Relaxed structures from a DFT study of P on Sn's site in Zn2SnO4 (P4122)

They can include metastable forms and reference structures, such as a clean host or a free molecule. Learned potentials proposed many of the starting structures, and made any amorphous part.

A periodic cell (O64PSn15Zn32, charge +1), relaxed in DD-RSH-CAM with forces of up to 0.26 eV/Å left:
112
Lattice="6.133 6.133 -8.6148 6.133 -6.133 -8.6148 -6.133 6.133 -8.6148" pbc="T T T"
Zn 4.713 6.126 -23.689
O 4.552 3.189 -21.629
O 4.549 6.034 -21.583
Sn 3.07 4.665 -21.538
Zn 6.139 4.741 -21.541
O 7.739 3.209 -21.433
Zn 4.577 7.681 -20.464
O 2.941 4.531 -19.481
Sn 7.603 3.067 -19.383
O 6.227 4.544 -19.422
O 6.245 1.575 -19.326
O 9.087 1.592 -19.282
Sn 1.514 3.043 -19.316
O 2.917 7.734 -19.282
O 3.021 1.582 -18.975
Zn 4.568 4.581 -18.329
O 7.691 0.098 -17.282
Zn 6.085 1.396 -17.269
O 1.813 2.778 -17.27
O 7.716 2.926 -17.338
O 1.587 6.221 -17.272
O 1.604 9.104 -17.334
O 10.707 0.098 -17.182
O 1.841 0.325 -17.221
O 4.291 0.324 -17.244
Zn 0.046 1.396 -17.196
Sn 9.2 1.446 -17.232
P 3.067 1.487 -17.233
O 4.32 2.778 -17.194
O 4.544 6.221 -17.193
Sn 3.065 7.602 -17.233
Zn 7.676 4.586 -16.171
Zn 1.564 4.58 -16.135
O 3.111 1.582 -15.491
O 5.978 1.561 -15.179
O 9.31 1.592 -15.182
O 3.216 7.734 -15.184
Zn 4.677 -0.003 -15.115
O -0.113 1.575 -15.139
Sn 4.619 3.043 -15.148
Sn -1.472 3.066 -15.083
O 5.998 4.514 -15.092
Zn -1.399 6.14 -15.078
Zn 4.741 6.132 -15.086
O -0.083 7.712 -15.124
Sn -1.436 9.203 -15.075
O -0.071 10.704 -15.053
O 3.225 -1.573 -14.976
O 9.338 -1.601 -14.969
O -0.096 4.544 -15.043
O 3.19 4.53 -14.983
Zn 1.511 1.539 -14.045
Zn 7.636 1.532 -14.017
Zn 1.556 7.681 -14.002
O 4.495 3.154 -13.092
O 4.57 -2.928 -13.022
O 4.551 -0.08 -12.992
O -1.607 3.209 -13.033
O 4.564 6.016 -12.975
Sn 3.08 -1.452 -12.922
Zn 6.128 -1.41 -12.908
O 1.593 -0.086 -12.902
O 7.7 -0.116 -12.876
Zn -0.006 4.741 -12.924
Sn 3.06 4.663 -12.925
Zn 6.136 4.722 -12.942
O -1.593 6.047 -12.949
O 1.583 6.034 -12.882
O 7.77 -2.979 -12.758
O 1.579 3.188 -12.838
O 7.695 3.206 -12.828
Zn 4.568 1.545 -11.846
Zn -1.512 7.672 -11.806
O 2.94 -1.585 -10.877
O 2.928 4.534 -10.88
O -3.226 4.56 -10.874
O 6.267 -1.619 -10.758
Zn 1.398 0.007 -10.772
Zn 7.524 -0.001 -10.764
Sn 1.435 3.073 -10.778
Sn 7.567 3.068 -10.771
O 0.068 4.571 -10.797
O 6.238 4.579 -10.79
Zn 1.419 6.126 -10.776
O 6.286 -4.572 -10.671
O 0.083 1.58 -10.726
O 2.92 1.596 -10.668
O 6.214 1.578 -10.719
Zn 4.59 -1.547 -9.679
Zn -1.605 4.63 -9.709
Zn 4.582 4.581 -9.684
O 1.58 0.094 -8.668
O 1.589 2.931 -8.729
O 4.552 0.094 -8.568
Zn 0.001 1.391 -8.625
Zn 6.131 1.391 -8.611
Sn 3.067 1.457 -8.617
O 4.55 -3.207 -8.513
O 4.543 2.931 -8.508
O -1.605 2.97 -8.515
Zn 1.551 4.581 -7.552
Zn -4.53 4.631 -7.526
O 3.211 1.595 -6.566
O -0.083 1.579 -6.517
Sn -1.435 3.069 -6.463
O 3.192 -1.586 -6.358
O -0.105 4.58 -6.446
Zn 1.563 1.545 -5.389
Sn 3.052 -1.451 -4.312
O 1.58 -0.081 -4.243
Zn -1.505 1.532 -3.217
Zn 1.454 -0.002 -2.12

A periodic cell (O64PSn15Zn32, charge -1), relaxed in DD-RSH-CAM:
112
Lattice="6.133 6.133 -8.6148 6.133 -6.133 -8.6148 -6.133 6.133 -8.6148" pbc="T T T"
Zn 4.749 6.141 -23.688
O 4.551 3.178 -21.64
O 4.561 6.017 -21.584
Sn 3.079 4.652 -21.512
Zn 6.155 4.736 -21.538
O 7.748 3.197 -21.43
Zn 4.589 7.666 -20.474
O 2.964 4.501 -19.467
O 6.255 4.569 -19.464
Sn 7.602 3.074 -19.375
O 6.241 1.582 -19.349
O 9.08 1.587 -19.288
O 2.932 7.717 -19.289
O 2.945 1.421 -19.145
Zn 4.641 4.594 -18.273
P 3.089 1.055 -17.491
O 1.253 3.108 -17.354
O 1.598 9.079 -17.357
O 7.694 0.121 -17.28
O 7.79 2.941 -17.348
O 1.573 6.26 -17.291
O 10.751 0.121 -17.188
Sn 9.22 1.447 -17.237
Zn 0.088 1.497 -17.194
Zn 6.092 1.514 -17.238
O 4.56 6.268 -17.181
Sn 3.064 7.596 -17.237
O 4.896 3.11 -17.106
Zn 1.522 4.595 -16.166
Zn 7.621 4.562 -16.16
O 6.056 1.554 -15.153
O 9.359 1.567 -15.181
Sn 4.618 3.047 -15.151
O 3.199 7.758 -15.192
O -0.067 1.573 -15.11
Sn -1.437 3.064 -15.086
Zn -1.407 6.138 -15.076
Zn 4.75 6.125 -15.085
O -0.087 7.719 -15.125
Sn -1.445 9.201 -15.079
O 3.207 -1.57 -14.966
O 9.336 -1.605 -14.958
O 6.009 -1.526 -15.049
O -0.113 4.577 -14.996
O 3.177 4.566 -14.983
O 6.032 4.558 -14.988
O -0.071 10.689 -15.048
Zn 4.675 0.093 -14.949
O 3.343 1.556 -14.803
Zn 7.673 1.517 -14.031
Zn 1.61 1.562 -13.995
Zn 1.56 7.681 -13.996
O 4.548 -2.933 -13.041
O -1.597 3.181 -13.04
O 4.575 3.27 -13.011
Zn 6.112 4.692 -12.962
O -1.601 6.029 -12.965
O 4.547 6.067 -12.982
Sn 3.08 -1.45 -12.902
Zn 6.146 -1.417 -12.918
O 1.586 -0.103 -12.856
O 4.587 -0.132 -12.88
O 7.737 -0.116 -12.876
Zn 0.008 4.741 -12.93
Sn 3.076 4.689 -12.932
O 1.585 6.051 -12.872
O 7.765 -2.978 -12.755
O 1.585 3.233 -12.802
O 7.719 3.167 -12.844
Zn 4.57 1.588 -11.902
Zn -1.523 7.649 -11.832
O 2.953 -1.601 -10.862
O 6.217 -1.557 -10.874
O -3.214 4.49 -10.93
O 2.932 4.561 -10.865
Zn 1.404 0.012 -10.773
Zn 7.51 0.001 -10.775
Sn 7.574 3.049 -10.798
Sn 1.462 3.079 -10.768
O 6.22 4.543 -10.819
O 0.097 4.559 -10.827
Zn 1.411 6.144 -10.765
O 6.246 -4.562 -10.744
Sn 7.585 -3.043 -10.682
O 0.091 1.598 -10.722
O 2.933 1.607 -10.664
O 6.209 1.584 -10.732
Zn -1.569 4.485 -9.798
Zn 4.623 -1.553 -9.688
Zn 4.587 4.604 -9.692
O -4.34 6.182 -8.786
O -1.78 6.213 -8.839
O 1.578 0.1 -8.663
O 1.599 2.947 -8.717
O 4.555 0.101 -8.567
Zn 0.006 1.412 -8.617
Zn 6.127 1.408 -8.624
Sn 3.067 1.456 -8.615
O 4.512 -3.191 -8.501
O -1.599 2.945 -8.518
O 4.538 2.94 -8.51
Zn -4.546 4.558 -7.536
Zn 1.533 4.619 -7.539
O 3.203 1.594 -6.566
O -0.086 1.611 -6.515
Sn -1.451 3.09 -6.471
O 3.191 -1.606 -6.375
Zn 1.545 1.548 -5.379
Sn 3.053 -1.484 -4.346
O 1.578 -0.11 -4.29
Zn -1.537 1.552 -3.24
Zn 1.324 -0.012 -2.26

A periodic cell (O64PSn15Zn32, net moment 1 μB), relaxed in DD-RSH-CAM with forces of up to 0.15 eV/Å left:
112
Lattice="6.133 6.133 -8.6148 6.133 -6.133 -8.6148 -6.133 6.133 -8.6148" pbc="T T T"
Zn 4.721 6.126 -23.69
O 4.557 3.19 -21.63
O 4.556 6.033 -21.587
Sn 3.073 4.666 -21.537
Zn 6.146 4.74 -21.543
O 7.741 3.207 -21.439
Zn 4.583 7.679 -20.465
O 2.949 4.532 -19.478
Sn 7.609 3.071 -19.388
O 6.231 4.546 -19.426
O 6.25 1.575 -19.326
O 9.091 1.593 -19.284
Sn 1.52 3.047 -19.322
O 2.924 7.733 -19.285
O 3.027 1.583 -18.973
Zn 4.575 4.581 -18.328
O 7.694 0.098 -17.286
Zn 6.093 1.396 -17.27
O 1.822 2.775 -17.274
O 7.721 2.925 -17.341
O 1.591 6.22 -17.276
O 1.61 9.103 -17.334
O 10.717 0.097 -17.183
O 1.848 0.325 -17.23
O 4.297 0.324 -17.242
Zn 0.052 1.397 -17.197
Sn 9.206 1.445 -17.234
P 3.074 1.486 -17.232
O 4.321 2.778 -17.198
O 4.553 6.221 -17.191
Zn 0.004 7.526 -17.228
Sn 3.071 7.599 -17.235
Zn 1.57 4.579 -16.141
O 3.115 1.581 -15.492
O 5.984 1.561 -15.184
O 9.319 1.593 -15.185
Sn 4.625 3.043 -15.151
O 3.22 7.733 -15.185
Zn 4.683 -0.002 -15.114
O -0.106 1.575 -15.142
Sn -1.465 3.07 -15.082
O 6.006 4.514 -15.093
Zn -1.393 6.138 -15.079
Zn 4.746 6.133 -15.087
O -0.078 7.71 -15.128
Sn -1.429 9.204 -15.076
O -0.063 10.705 -15.053
O 3.232 -1.572 -14.977
O 9.343 -1.599 -14.97
O -0.087 4.545 -15.043
O 3.196 4.529 -14.989
Zn 1.518 1.541 -14.047
Zn 7.644 1.535 -14.02
Zn 1.56 7.679 -14.005
O 4.502 3.153 -13.094
O 4.572 -2.924 -13.027
O 4.557 -0.081 -12.995
O -1.598 3.208 -13.031
O 4.572 6.021 -12.979
O -1.584 6.052 -12.952
Sn 3.08 -1.45 -12.919
Zn 6.137 -1.411 -12.91
O 1.595 -0.082 -12.901
O 7.705 -0.112 -12.876
Zn -0.003 4.741 -12.925
Sn 3.07 4.668 -12.931
Zn 6.141 4.722 -12.944
O 1.586 6.034 -12.882
O 7.774 -2.981 -12.764
O 1.588 3.191 -12.837
O 7.703 3.208 -12.828
Zn 4.575 1.544 -11.847
Zn -1.51 7.674 -11.803
O 2.946 -1.584 -10.875
O 2.933 4.534 -10.883
O -3.22 4.562 -10.877
O 6.27 -1.617 -10.761
Zn 1.405 0.006 -10.774
Zn 7.532 -0.001 -10.766
Sn 1.439 3.07 -10.775
Sn 7.573 3.066 -10.771
O 0.075 4.571 -10.801
O 6.243 4.58 -10.793
Zn 1.423 6.127 -10.779
O 6.295 -4.571 -10.67
O 0.089 1.577 -10.726
O 2.927 1.596 -10.671
O 6.22 1.576 -10.719
Zn 4.595 -1.547 -9.68
Zn -1.598 4.633 -9.71
Zn 4.586 4.58 -9.688
O 1.584 0.092 -8.671
O 1.596 2.932 -8.727
O 4.56 0.093 -8.568
Zn 0.008 1.393 -8.627
Sn 3.071 1.454 -8.62
O 4.558 -3.208 -8.513
O 4.548 2.931 -8.511
O -1.6 2.969 -8.52
Zn 1.549 -1.548 -7.559
Zn 1.557 4.581 -7.551
Zn -4.523 4.635 -7.53
O 3.219 1.595 -6.569
O -0.075 1.576 -6.521
Sn -1.427 3.066 -6.469
O 3.198 -1.585 -6.363
O -0.1 4.581 -6.446
Zn 1.57 1.543 -5.394
Sn 3.062 -1.449 -4.319
O 1.586 -0.08 -4.245
Zn -1.499 1.536 -3.22
Zn 1.459 -0.003 -2.127
